Calculated properties

With r2SCAN, we obtain for AlGa5N3P3 (space group P3m1) an energy of formation of -0.41 eV per atom.
Calculations on ZrTi2C (space group P63/mmc) with PET-OMat-S (machine-learned potential) yield an energy of formation of -0.46 eV per atom.
Calculations on SnCdAg2SSe3 (space group Amm2) with r2SCAN yield an energy of formation of -0.36 eV per atom.
With LDA, we obtain for ordered Si2.5Ge0.5N4 (space group Cc) (remark: doubtful: it includes the strain energy of another functional's geometry) an energy of formation of -1.32 eV per atom.
Calculations on NiCoAl3 (space group P3m1) with PBEsol yield an energy of formation of -0.54 eV per atom.
Calculations on Ni4B (space group R-3m) with PBEsol yield an energy of formation of -0.02 eV per atom.
With LDA, we obtain for Zn2CuCaSe4 (space group I-42m) an energy of formation of -0.64 eV per atom.
Calculations on PbZn2S3 (space group P-3m1) with PBEsol yield an energy of formation of -0.52 eV per atom.